DFT results

With PBEsol+U, we obtain for La4CrWO12 [No. 38] (remark: doubtful: it includes the strain energy of another functional's geometry) an energy of mixing from La2CrO6 and La2WO6 in the I-42m structure of 6.365 meV/atom.